Simulation summary

WC-type niobium nitride, strained +4.5% in shear between [0001] and [11-20]
functional: PBEsol+DMFT
largest lasting moment of a d shell in the paramagnet: 0.000 μB
largest instantaneous moment of a d shell: 1.568 μB
mass enhancement of the quasiparticles: 1.076